Calculated properties

titanium monosilicide in Pnma, helium hopping between interstitial positions / RPBE on rescaled r2SCAN geometries (remark: not checked against measurements) / diffusion barrier along [010] without ZPE correction 0.31 eV / Em along [010] (incl. r2SCAN ZPE) 0.32 eV